PBEsol predicts that Ag substituting for Nb in δ′-NbN [P63/mmc] (1 in 18) has a density of states within about 0.4 eV of the Fermi energy of 0.265 states/eV per atom.
r2SCAN gives a Sb dopant on a Te site in ordered Cd₀.₇₅Zn₀.₂₅Se₀.₅Te₀.₅ [Amm2] (1 out of 8) a calculated widest DOS gap near the Fermi level EF of 0.653 eV and a calculated electronic gap between occupied and empty levels of 0.000 eV.
r2SCAN+D3(BJ)-ATM predicts that a Sb dopant on a Te site (site 1 of 4) in ZrSeTe [Cm] (1 out of 12) has a ΔE_sub of 1.66 eV.
r2SCAN gives a neutral N vacancy (site 3 of 3) in PbN3Cl [P21/m] (40-atom cell) a net μ_spin per cell of 1 μ_B and a largest local magnetic moment (spin contribution) of 0.159 μ_B.